First-principles data

Formula	Space group	Functional	ΔE_f [eV atom⁻¹]
Y5PtSe4	I4/mmm	r²SCAN	-1.9
LaPdSn2	Cmcm	r²SCAN	-0.8
La2ScAl	P21/m	r²SCAN	-0.2
Ca5(O2)(PO4)3	P63/m	r²SCAN	-2.9